First-principles data

When Ti3CN2 (space group P4/nmm) is calculated with DFT (PBEsol), the D(E) averaged from about 0.4 eV below to about 0.4 eV above EF is 0.331 states/eV per atom.

We ran BEEF-vdW on Al substituting for Au in TiAu4 (space group I4/m) (6.25% Al) (remark: doubtful: the average over energy may be far from the value at the Fermi level itself, and can even change the other way) and found that its D(E) averaged from about 0.4 eV below to about 0.4 eV above EF is 0.781 states/eV per atom.

We ran DFT (r2SCAN) on Pt6Cu8SnPb (space group P-1) and found that its D(E) averaged from about 0.4 eV below to about 0.4 eV above EF is 0.324 states/eV per atom and its formation energy referenced to the C2/m phases of Pt3Cu4Sn and Pt3Cu4Pb is 1.160 meV per atom.

We ran TASK on RhNiAl2 (space group P4/mmm) and found that its D(E) averaged from about 0.4 eV below to about 0.4 eV above EF is 0.440 states/eV per atom.

When Pb substituting for Si in La2PdSi3 (space group P6/mmm) (1 in 12) is calculated with DFT (PBEsol), the D(E) averaged from about 0.4 eV below to about 0.4 eV above EF is 0.448 states/eV per atom.

When Au substituting for Pd (next to 3 Pb and 6 Yb) in YbPdPb (space group P-62m) (11.1% Au) is calculated with mBEEF, the D(E) averaged from about 0.4 eV below to about 0.4 eV above EF is 0.454 states/eV per atom.

We ran hybrid DFT (HSE06) on a neutral vacancy on the Au sublattice (V_Au) (next to 3 Bi and 5 Sb) in In3Au4Sb3Bi2 (space group Cm) (periodic cell with 36 atoms) and found that its D(E) averaged from about 0.4 eV below to about 0.4 eV above EF is 0.343 states/eV per atom.

When a Si-on-O substitution (Si_O) (3-fold site) in CaCu2O3 (space group Pmmn) (substitution level 1/24) is calculated with DFT (r2SCAN), the D(E) averaged from about 0.4 eV below to about 0.4 eV above EF is 0.259 states/eV per atom.